formula & space group & method & result \\
\hline
C7H19CoN12 & P-1 & r2SCAN+rVV10 & Co 3d orbital occupancy per atom 7.4; normalized first moment of the occupied Co 3d projected density of states about the VBM -1.28 eV; C 2p orbital occupancy per atom 3.0; normalized first moment of the occupied C 2p projected density of states about the VBM -5.46 eV; N 2p orbital occupancy per atom 3.3; normalized first moment of the occupied N 2p projected density of states about the VBM -5.11 eV \\
SrV(PO4)2 & P-1 & r2SCAN+U & V 3d orbital occupancy per atom 2.9; normalized first moment of the occupied V 3d projected density of states about the VBM -3.33 eV; P 3p orbital occupancy per atom 1.0; normalized first moment of the occupied P 3p projected density of states about the VBM -5.49 eV; O 2p orbital occupancy per atom 5.0; normalized first moment of the occupied O 2p projected density of states about the VBM -3.36 eV \\
C5H5Br2N & Pca2_1 & r2SCAN+rVV10 & C 2p orbital occupancy per atom 2.8; normalized first moment of the occupied C 2p projected density of states about the VBM -5.56 eV; H 1s orbital occupancy per atom 0.6; normalized first moment of the occupied H 1s projected density of states about the VBM -6.52 eV; N 2p orbital occupancy per atom 3.5; normalized first moment of the occupied N 2p projected density of states about the VBM -7.29 eV \\
C3H10NO3P & P21 & r2SCAN+rVV10 & O 2p orbital occupancy per atom 5.0; normalized first moment of the occupied O 2p projected density of states about the VBM -2.35 eV; N 2p orbital occupancy per atom 4.0; normalized first moment of the occupied N 2p projected density of states about the VBM -6.38 eV \\
ScZrCoRu intermetallic & F-43m & r2SCAN meta-GGA & Sc 3d orbital occupancy per atom 1.9; centre of gravity of the occupied Sc 3d states with respect to the Fermi energy -2.14 eV; Zr 4d orbital occupancy per atom 3.1; centre of gravity of the occupied Zr 4d states with respect to the Fermi energy -2.42 eV; Co 3d orbital occupancy per atom 7.8; centre of gravity of the occupied Co 3d states with respect to the Fermi energy -1.97 eV \\
MgInSn2Se5 (magnesium indium tin selenide) & Cmc2_1 & r2SCAN+rVV10 & Se 4p orbital occupancy per atom 4.6; centre of gravity of the occupied Se 4p states with respect to the Fermi energy -2.45 eV \\
CoRh2Ir intermetallic & Pmmm & r2SCAN meta-GGA & Co 3d orbital occupancy per atom 7.6; centre of gravity of the occupied Co 3d states with respect to the Fermi energy -2.71 eV; Rh 4d orbital occupancy per atom 8.2; centre of gravity of the occupied Rh 4d states with respect to the Fermi energy -3.23 eV; Ir 5d orbital occupancy per atom 7.8; centre of gravity of the occupied Ir 5d states with respect to the Fermi energy -3.76 eV \\
aluminum niobate & C2/m & r2SCAN meta-GGA & Al 3p orbital occupancy per atom 0.6; normalized first moment of the occupied Al 3p projected density of states about the VBM -4.10 eV; Nb 4d orbital occupancy per atom 2.5; normalized first moment of the occupied Nb 4d projected density of states about the VBM -3.99 eV; O 2p orbital occupancy per atom 4.9; normalized first moment of the occupied O 2p projected density of states about the VBM -2.77 eV \\
BaPd5Bi3 intermetallic & Cmcm & r2SCAN meta-GGA & Bi 6p orbital occupancy per atom 3.5; centre of gravity of the occupied Bi 6p states with respect to the Fermi energy -3.38 eV \\
Tl3In3CrBr8 (thallium indium chromium bromide) & C2/m & r2SCAN+U+rVV10 & Tl 6s orbital occupancy per atom 1.9; normalized first moment of the occupied Tl 6s projected density of states about the VBM -4.59 eV; Tl 6p orbital occupancy per atom 0.8; In 5s orbital occupancy per atom 1.9; normalized first moment of the occupied In 5s projected density of states about the VBM -2.82 eV; In 5p orbital occupancy per atom 0.8 \\
Ni2TiIn intermetallic & P4/mmm & r2SCAN meta-GGA & Ni 3d orbital occupancy per atom 8.9; centre of gravity of the occupied Ni 3d states with respect to the Fermi energy -2.12 eV; Ti 3d orbital occupancy per atom 2.9; centre of gravity of the occupied Ti 3d states with respect to the Fermi energy -2.42 eV; In 5s orbital occupancy per atom 1.1; centre of gravity of the occupied In 5s states with respect to the Fermi energy -6.44 eV \\
Ru3Ge7 & Im-3m & r2SCAN meta-GGA & Ru 4d orbital occupancy per atom 7.5; centre of gravity of the occupied Ru 4d states with respect to the Fermi energy -2.41 eV; Ge 4s orbital occupancy per atom 1.4; centre of gravity of the occupied Ge 4s states with respect to the Fermi energy -8.19 eV; Ge 4p orbital occupancy per atom 2.4; centre of gravity of the occupied Ge 4p states with respect to the Fermi energy -3.40 eV \\
PbTiWO6 & P-31c & r2SCAN meta-GGA & W 5d orbital occupancy per atom 3.0; normalized first moment of the occupied W 5d projected density of states about the VBM -5.45 eV; O 2p orbital occupancy per atom 4.9; normalized first moment of the occupied O 2p projected density of states about the VBM -3.53 eV \\
Ca3LaAu4 intermetallic & Im-3m & r2SCAN meta-GGA & La 5d orbital occupancy per atom 2.7; centre of gravity of the occupied La 5d states with respect to the Fermi energy -2.54 eV; La 4f orbital occupancy per atom 0.2; centre of gravity of the occupied La 4f states with respect to the Fermi energy -2.36 eV; Au 5d orbital occupancy per atom 9.7; centre of gravity of the occupied Au 5d states with respect to the Fermi energy -4.79 eV \\
Y2CoIrAl intermetallic & Imm2 & r2SCAN meta-GGA & Y 4d orbital occupancy per atom 2.1; centre of gravity of the occupied Y 4d states with respect to the Fermi energy -2.37 eV; Co 3d orbital occupancy per atom 7.9; centre of gravity of the occupied Co 3d states with respect to the Fermi energy -1.84 eV; Ir 5d orbital occupancy per atom 8.1; centre of gravity of the occupied Ir 5d states with respect to the Fermi energy -2.90 eV \\
C18H10Br2N2O2S & C2/c & r2SCAN+rVV10 & C 2p orbital occupancy per atom 2.7; normalized first moment of the occupied C 2p projected density of states about the VBM -4.87 eV; H 1s orbital occupancy per atom 0.7; normalized first moment of the occupied H 1s projected density of states about the VBM -5.83 eV; O 2p orbital occupancy per atom 4.8; normalized first moment of the occupied O 2p projected density of states about the VBM -3.55 eV \\